{"formula": "PdTeSe", "sg": "Pmn21", "xc": "SCAN+rVV10", "atomic volume [Å3/atom]": 22.7}
{"formula": "rhombohedral CdCr2GeO6", "sg": "R3", "xc": "PBEsol+U", "highest spin magnetic moment among all atomic sites [μ_B]": 2.927}